| Formula | Symmetry | Theory | Remark | Energy of mixing from V3Se4 and V3S4 in the C2/m structure [meV/atom] |
|---|---|---|---|---|
| V3Se3S | Cm | r²SCAN | doubtful: the cell and its end members may not have kept one structure | -88.05 |
| monoclinic V3SeS3 | Cm | MS-PBEl | doubtful: it includes the strain energy of another functional's geometry | -38.65 |